According to DFT-r2SCAN, RbCu2VS4 (Ama2) has a net spin moment of 0.00 μB per atom.
At the DFT-r2SCAN level, Ba2W3O10 (C2/m) (remark: without scattering by electrons) shows a κ_lat along the a axis at 300 K from the phonon Boltzmann equation in r2SCAN of 2.57 W/m·K, a phonon thermal conductivity along b at 300 K from r²SCAN Boltzmann transport calculations of 2.22 W/m·K, a lattice contribution to the c-axis thermal conductivity at 300 K from Boltzmann transport theory at the r2SCAN level of 2.15 W/m·K, a lattice contribution to the thermal conductivity at 300 K (directional average, single isotope per element, r2SCAN + BTE) of 2.31 W/m·K and a max. principal κL (300 K, BTE, r2SCAN) of 2.58 W/m·K.